First-principles data

Task: estimate the DFT (PBEsol) result for Ta2Nb3VC6 (P3m1).
Answer: lowest zone-center optical phonon frequency (negative if imaginary) 88.72 cm^-1

Q: What does DFT (PBEsol) give for Al3Ga2CuY3 (P-62m)?
A: The cell volume per atom is 19.3 A^3/atom.

Task: estimate the HISS result for Hf2ZrTiO8 (I-42m).
Answer: calculated minimum vertical band gap 6.138 eV

Q: What does r2SCAN meta-GGA give for GaAl3SiO8 (Cm)?
A: The average high-frequency dielectric constant is 3.037 and the isotropically averaged refractive index n(λ → ∞) is 1.743.

Q: What does rev-vdW-DF2 give for SnCd3S2Se2 (Cmmm)?
A: The cell volume per atom is 23.4 A^3/atom.

Task: estimate the DFT (PBEsol) result for PbCdSnTe3 (P3m1).
Answer: electronic density of states near the Fermi level (within about 0.2 eV) 0.098 states/eV per atom, Voigt–Reuss–Hill shear modulus 19.71 GPa, Hill Young's modulus E_H 52.13 GPa, single-crystal elastic constant C11 75.32 GPa, single-crystal elastic constant C12 32.61 GPa and single-crystal elastic constant C13 39.69 GPa

Task: estimate the DFT (PBEsol) result for Ga4NPSbAs (I-4).
Answer: cell volume per atom 19.6 A^3/atom

Task: estimate the optB88-vdW result for Cd2SbAsBr2 (Pm).
Answer: ω_max(Γ) of the simulation cell 218.4 cm^-1

Q: What does DFT (PBEsol) give for Ga5InSb6 (P31m)?
A: The Voigt–Reuss–Hill shear modulus is 27.75 GPa, the Hill Young's modulus E_H is 70.08 GPa, the single-crystal elastic constant C11 is 89.94 GPa, the single-crystal elastic constant C12 is 33.20 GPa, the single-crystal elastic constant C13 is 23.33 GPa and the single-crystal elastic constant C33 is 103.7 GPa.

Q: What does DFT (PBEsol) give for Cu2BeSiS4 (I-42m)?
A: The average high-frequency dielectric constant is 7.510 and the isotropically averaged refractive index n(λ → ∞) is 2.740.

Task: estimate the PET-MAD-S 1.6 (machine-learned potential) result for Ir5Ta3 (Amm2).
Answer: cell volume per atom 15.4 A^3/atom

Q: What does DFT-LDA give for AsOF (Pna21) (+3% uniaxial strain along [001], other dimensions held) (remark: doubtful: it relaxed to a cell whose proportions differ from the given one's by over 8%)?
A: The calculated energy gap is 3.61 eV.